Computed values

Calculations on the aqueous cleavage of the Si-C bond of SiF3-CH=CH2 (a cluster model of a low-k film, as made or after a plasma) by acid hydrolysis with H3O⁺ (3 extra explicit H2O, [etchant] = 1 M, associative pathway) with LC-ωPBE-D3(BJ)/SMD//B3LYP-D4 (remark: this method missed its lab check; the change with temperature is unreliable; probably too high, as the hydronium must stay beside the bond) yield a log10 of the Eyring rate constant per bond (s⁻¹) at 80 °C and 1 M etchant of -10.6 and a log10 of the Eyring rate constant per bond (s⁻¹) at 160 °C and 1 M etchant of -8.3.
Calculations on wz-ZnO with Ge and compensating vacancies on 2.08% and 2.08% of the cation lattice sites, respectively (zero stress, single Zn₄₆GeO₄₈ SQS, homogeneous polarization switching via the nonpolar h-BN-like phase) with DFT (PBEsol) (remark: the same calculation in r2SCAN+rVV10 missed its lab check; real films switch at far lower fields) yield an intrinsic coercive field from the maximum slope of the switching path, forward of 18.4 MV/cm and an intrinsic coercive field from the maximum slope of the switching path, backward of 17.6 MV/cm.